Computed values

| formula | symmetry | theory | incompressibility [GPa] |
|---|---|---|---|
| Al3InP2Sb2 | Cmm2 | PET-OMAD-S (machine-learned potential) | 61 |
| B4N3P | Cm | GFN1-xTB (tight binding) | 293 |
| Ga4Se7S | P1 | PET-OMAD-S (machine-learned potential) | 25 |
| ordered HgSe0.75Te0.25 | P3m1 | DFT-PBEsol | 48 |
| AgNiMg2 | Fm-3m | DFT-r2SCAN | 84 |
| In2ScLuN4 | Cmmm | MACE-MPA-0 (machine-learned potential) | 184 |
| In5AlAs6 | P-31m | PET-OMAD-S (machine-learned potential) | 66 |
| Ni2RhLu3 | P4/mmm | vdW-DF2 | 91 |
| ordered Ga0.625In0.375P | P3m1 | DFT-PBEsol | 76 |
| SnCdPAs | I2_12_12_1 | PET-MAD-S 1.6 (machine-learned potential) | 57 |
| Al2TaNbO8 | Imm2 | DFT-PBEsol | 224 |
| BaLaPd2As2 | P-3m1 | DFT-PBEsol | 82 |
| Cu2YMg | P6_3/mmc | DFT-PBEsol | 78 |
| PbCu2Y | Fm-3m | PET-OMAD-S (machine-learned potential) | 81 |
| TiSi2Se6 | P-31m | HISS | 97 |
| NiNbSi | Imma | DFT-HSE06 | 233 |